DFT results

Se3SnTeZr (P3m1, trigonal) by PBE+D3(BJ) => lattice constant a 3.824 angstrom, unit-cell parameter c 12.36 angstrom
Ge2STe (Pm, monoclinic) by DFT-PBEsol => lattice constant a 4.161 angstrom, b 3.961 angstrom, unit-cell parameter c 5.804 angstrom, conventional unit-cell parameter β 93.42 °
CuO (P42/mmc) by DFT-PBE => lattice constant a 2.948 angstrom, unit-cell parameter c 5.160 angstrom, ρ_calc 5.890 g/cc, average nearest-neighbour interatomic distance 1.959 angstrom, smallest interatomic separation 1.959 angstrom [measured: CuO (C2/c): density = 6.4 g/cm³ (293 to 298 K)]
Al2InN6Sc3 (P4mm, tetragonal) by DFT-PBE => lattice constant a 3.153 angstrom, unit-cell parameter c 13.17 angstrom